## In2O3 (amorphous), In atom (bonded to 7 O; 3.89 Å from the defect) at an O vacancy holding one H (charge -1; as H on metal; the missing O was bonded to 3 In; nearest metals In at 1.7 Å, In at 1.9 Å, In at 2.2 Å, In at 3.3 Å and In at 3.7 Å)
DFT-r2SCAN results
remark: such values missed their lab check, which had only other elements; a learned potential made the glass; the structure isn't a minimum in HSE06; it may ionize in a larger cell; metals trap two of the electrons, and in HSE06 such forms are almost never as stable as charge +1; the sign means little, as η is near 1
quadrupole coupling constant C_Q of ¹¹⁵In: 142 MHz
ηQ: 0.96

## P-3m1 hexagonal La2O3 (10-11) film, free-standing, 6 cation layers, hkl for a 3.9 × 3.9 × 6.1 Å cell, 2×1 in-plane cell, +3 HF per face per 55 Å²
r²SCAN+rVV10 results
remark: not checked against measurements; sensitive to the arrangement of H; the k-mesh can miss a band edge
mean IE of the two faces: 6.25 eV
electron affinity averaged over both surfaces: 1.94 eV
theoretical E_gap (counting any surface states): 4.31 eV

## the product complex of the gas-phase ligand exchange SiH2(CH2CH3)(N(CH3)2) + Zn(C2H5)2 → SiH(CH2CH3)2(N(CH3)2) + ZnH(C2H5), singlet
ωB97M-V//ωB97X-D3(BJ) results
remark: not checked against measurements
enthalpy minus the summed enthalpies of the isolated reactants, all at 298 K: -75.3 kJ mol⁻¹

## fivefold site of GaF3(01-12), reaction Ga(CF3COO)* + 2 F* → Ga vacancy + GaF2(CF3COO)(g) at a top Ga atom (originally bonded to 5 F), simulation cell with a 2.01 nm² cross-section parallel to the surface
HSE06-D3(BJ)//r²SCAN+rVV10 results
remark: not checked against measurements
energy cost of releasing the etch product from the surface into the gas phase: 4.90 eV